DFT results

According to transition-state theory on r2SCAN+rVV10, the reaction Hf(NMe2)4 → Hf(NMe2)3* + NMe2* (Hf(NMe2)4 = tetrakis(dimethylamido)hafnium) at a full inhibitor layer of diethyl disulfide (bound by Et2S2 → 2 C2H5S*; 2.5 per nm²), less one molecule per cell, on clean Ru(0001) (A = 1.57 nm², P = 10 Pa) (remark: not checked against measurements; with estimated vibrations) has a log10 of the prefactor of the reaction from the adsorbed state in s⁻¹ (250 °C) of 13.1 and a log10 of the rate constant of the reaction from the adsorbed state in s⁻¹ (250 °C) of 7.7.
At the transition-state theory on r2SCAN+rVV10 level, the reaction [C6H5O]* + HfCl4 → Cl* + [C6H5O]HfCl3 at a full inhibitor layer of phenol (bound by phenol → C6H5O* + H*; 1.7 per nm²), less one molecule per cell, on amorphous Si3N4 with 4.3 NH2 and 4.3 NH per nm² (1.16 nm² cell, gas at 10 Pa) (remark: not checked against measurements; an unconfirmed saddle; its edge-sharing tetrahedra may be unusually reactive; one patch of a glass that a learned potential made; the slab has a lower form; with estimated vibrations) shows a log10 of the prefactor of the reaction from the adsorbed state in s⁻¹ (250 °C) of 13.1 and a log10 of the rate constant of the reaction from the adsorbed state in s⁻¹ (250 °C) of -9.0.
According to transition-state theory on r2SCAN+rVV10, the reaction [C6H6N]* + Ru(EtCp)(dmpd) → dmpd* + [C6H6N]Ru(EtCp) (Ru(EtCp)(dmpd) = (2,4-dimethylpentadienyl)(ethylcyclopentadienyl)ruthenium) at a full inhibitor layer of aniline (bound by aniline → C6H6N* + ½ H2; 5.4 per nm²) on clean Cu(111) (A = 1.48 nm², P = 10 Pa) (remark: not checked against measurements; a surface atom is drawn up, over an unknown barrier; from a constrained structure, not a true saddle; with estimated vibrations) has a log10 of the prefactor of the reaction from the adsorbed state in s⁻¹ (250 °C) of 13.6 and a log10 of the rate constant of the reaction from the adsorbed state in s⁻¹ (250 °C) of -25.6.
According to transition-state theory on r2SCAN+rVV10, the reaction [C4H10O3P]* + Ru(tmm)(CO)3 → [C4H10O3P]Ru(tmm)(CO)2* + CO (Ru(tmm)(CO)3 = tricarbonyl(trimethylenemethane)ruthenium) at a full inhibitor layer of butylphosphonic acid (bound by BuPO3H2 → PC4H10O3* + ½ H2; 5.4 per nm²) on clean Co(0001) (A = 1.47 nm², P = 10 Pa) (remark: not checked against measurements; a structure isn't fully relaxed; from a constrained structure, not a true saddle; with estimated vibrations) has a log10 of the prefactor of the reaction from the adsorbed state in s⁻¹ (250 °C) of 12.5 and a log10 of the rate constant of the reaction from the adsorbed state in s⁻¹ (250 °C) of -49.4.
At the transition-state theory on r2SCAN+rVV10 level, the reaction O-[C3H9Si]* + ZrCp(NMe2)3 → O-Zr(C5H5)(NMe2)2* + [C3H9Si]NMe2 (ZrCp(NMe2)3 = (cyclopentadienyl)tris(dimethylamido)zirconium) at a full inhibitor layer of (dimethylamino)trimethylsilane (bound by SiMe3(NMe2) + H* → SiC3H9* + C2H7N; 2.5 per nm²), less one molecule per cell, on amorphous HfO$_{2}$ with 6.7×10¹⁴ OH/cm² (A = 1.19 nm², P = 10 Pa) (remark: not checked against measurements; from a constrained structure, not a true saddle; one patch of a glass that a learned potential made; with estimated vibrations) shows a log10 of the prefactor of the reaction from the adsorbed state in s⁻¹ (250 °C) of 9.1 and a log10 of the rate constant of the reaction from the adsorbed state in s⁻¹ (250 °C) of -7.3.
At the transition-state theory on r2SCAN+rVV10 level, the reaction InCp → C5H4In* + H* (by C-H scission; InCp = (cyclopentadienyl)indium) at a full inhibitor layer of aniline (bound by aniline → C6H6N* + ½ H2; 2.6 per nm²) on clean Mo(110) (A = 1.54 nm², P = 10 Pa) (remark: not checked against measurements; an unconfirmed saddle; the inhibitors move aside, over an unknown barrier; with estimated vibrations) shows a log10 of the prefactor of the reaction from the adsorbed state in s⁻¹ (250 °C) of 12.1 and a log10 of the rate constant of the reaction from the adsorbed state in s⁻¹ (250 °C) of -7.1.
At the transition-state theory on r2SCAN+rVV10 level, the reaction HfCl4 → HfCl3* + Cl* at a full inhibitor layer of aniline (bound by aniline → C6H6N* + ½ H2; 3.5 per nm²) on W(110) with a (2×1) array of threefold-coordinated O adatoms at a coverage of 0.5 ML (A = 1.70 nm², P = 10 Pa) (remark: not checked against measurements; the top may be a constrained point on the way into the layer; with estimated vibrations) shows a log10 of the prefactor of the reaction from the adsorbed state in s⁻¹ (250 °C) of 12.4 and a log10 of the rate constant of the reaction from the adsorbed state in s⁻¹ (250 °C) of -1.2.
At the transition-state theory on r2SCAN+rVV10 level, the reaction Ru(tmm)(CO)3 → Ru(tmm)(CO)2* + CO (Ru(tmm)(CO)3 = tricarbonyl(trimethylenemethane)ruthenium) at a full inhibitor layer of butanethiol (bound by BuSH + OH* → C4H9S* + H2O; 3.8 per nm²) on disordered RuO$_{2}$ layer on Ru(0001), with 3.8 OH per nm² (a model of ruthenium's native oxide) (A = 1.57 nm², P = 10 Pa) (remark: not checked against measurements; a higher saddle may lie on the way; from a constrained structure, not a true saddle; one patch of a glass that a learned potential made; other bonds change too; the true top may be higher; with estimated vibrations) shows a log10 of the prefactor of the reaction from the adsorbed state in s⁻¹ (250 °C) of 12.8.
At the transition-state theory on r2SCAN+rVV10 level, the reaction C5H13O2Si* + H2 → C5H14O2Si + H* at a full inhibitor layer of trimethoxy(propyl)silane (bound by Si(nPr)(OMe)3 + H* → SiC5H13O2* + CH4O; 1.8 per nm²) on O-terminated TiN(111) with 1 ML O on the sites of the next N layer and H on 1/3 of the O atoms (A = 1.62 nm², P = 10 Pa) (remark: this method missed its lab check on layers' densities and losses; a lower path may exist; with estimated vibrations) shows a log10 of the prefactor of the reaction from the adsorbed state in s⁻¹ (250 °C) of 10.6 and a log10 of the rate constant of the reaction from the adsorbed state in s⁻¹ (250 °C) of -17.7.
At the transition-state theory on r2SCAN+rVV10 level, the reaction O-[C3H9Si]* + GaMe3 → O-GaMe2* + [C3H9Si]Me (GaMe3 = trimethylgallium) at a full inhibitor layer of (dimethylamino)trimethylsilane (bound by SiMe3(NMe2) + H* → SiC3H9* + C2H7N; 2.8 per nm²), less one molecule per cell, on amorphous SiO$_{2}$ with 4.1×10¹⁴ OH/cm² (A = 1.45 nm², P = 10 Pa) (remark: not checked against measurements; one patch of a glass that a learned potential made; the slab has a lower form; with estimated vibrations) shows a log10 of the prefactor of the reaction from the adsorbed state in s⁻¹ (250 °C) of 13.1 and a log10 of the rate constant of the reaction from the adsorbed state in s⁻¹ (250 °C) of -8.3.
According to transition-state theory on r2SCAN+rVV10, the reaction MoCl5 → MoCl4* + Cl* at a full inhibitor layer of (dimethylamino)trimethylsilane (bound by SiMe3(NMe2) + H* → SiC3H9* + C2H7N; 2.7 per nm²), less one molecule per cell, on amorphous MoO$_{3}$ with 4.1 OH/nm² (model of the native oxide on Mo) (A = 1.46 nm², P = 10 Pa) (remark: not checked against measurements; a structure isn't fully relaxed; a surface atom is drawn up, over an unknown barrier; from a constrained structure, not a true saddle; one patch of a glass that a learned potential made; with estimated vibrations) has a log10 of the prefactor of the reaction from the adsorbed state in s⁻¹ (400 °C) of 13.2 and a log10 of the rate constant of the reaction from the adsorbed state in s⁻¹ (400 °C) of 3.0.
At the transition-state theory on r2SCAN+rVV10 level, the reaction Si-H* + HfCp(NMe2)3 → Si-Hf(C5H5)(NMe2)2* + HNMe2 (HfCp(NMe2)3 = (cyclopentadienyl)tris(dimethylamido)hafnium) on Si(100)-(2×1) surface with one NH$_{2}$ and one H per dimer and all NH$_{2}$ groups aligned on one side of the row (A = 1.18 nm², P = 10 Pa) (remark: this method missed its lab check on sticking probabilities; a lower path may exist; with estimated vibrations) shows a log10 of the prefactor of the reaction from the adsorbed state in s⁻¹ (250 °C) of 10.4 and a log10 of the rate constant of the reaction from the adsorbed state in s⁻¹ (250 °C) of 2.8.
According to transition-state theory on r2SCAN+rVV10, the reaction O-H* + MoCl5 → O-MoCl4* + HCl on amorphous Ta$_{2}$O$_{5}$ with 4.7×10¹⁴ OH/cm² (A = 1.27 nm², P = 10 Pa) (remark: this method missed its lab check on sticking probabilities; a higher saddle may lie on the way; includes a surface proton's move; one patch of a glass that a learned potential made; other bonds change too; the slab has a lower form; with estimated vibrations) has a log10 of the prefactor of the reaction from the adsorbed state in s⁻¹ (250 °C) of 13.6.